Calculated properties

Task: estimate the GGA-PBEsol result for Ag diffusion along the Σ9 (221)[1-10] symmetric tilt grain boundary in fcc Cu (remark: the same calculation in r2SCAN missed its lab check; may depend on the cell's width).
Answer: Ea along [11̄0], with any defect formation energy included 0.90 eV, activation energy difference relative to bulk diffusion, along the easiest direction -1.02 eV and Qgb,min − Q_bulk + E_seg -1.25 eV

Task: estimate the r²SCAN result for Pd grain-boundary diffusion in fcc Au along the Σ5 (310)[001] symmetric tilt boundary (remark: this method missed its lab check).
Answer: Ea along [001], with any defect formation energy included 0.95 eV and Ea along [13̄0], with any defect formation energy included 0.98 eV

Q: What does RPBE give for self-diffusion of Rh along the fcc Rh Σ9[11̄0](221) STGB (remark: the same calculation in r2SCAN missed its lab check)?
A: The Ea along [11̄0], with any defect formation energy included is 1.99 eV, the Ea along [114̄], with any defect formation energy included is 1.99 eV and the activation energy difference relative to bulk diffusion, along the easiest direction is -1.45 eV.

Task: estimate the RPBE result for C diffusion along the symmetric tilt grain boundary of hcp Ru with boundary plane (101̄2) and tilt axis [12̄10] (remark: the same calculation in r2SCAN missed its lab check).
Answer: Ea along [12̄10], with any defect formation energy included 0.77 eV, Ea along [101̄1̄], with any defect formation energy included 1.94 eV, activation energy difference relative to bulk diffusion, along the easiest direction -0.63 eV and Qgb,min − Q_bulk + E_seg -1.33 eV